First-principles data

compound & symmetry & method & formation energy [eV/atom] \\
\hline
NdInVN$_3$ & P2$_1$/c, monoclinic & DFT-r2SCAN & -0.95 \\
WGa & C2/m, monoclinic & DFT-r2SCAN & 0.03 \\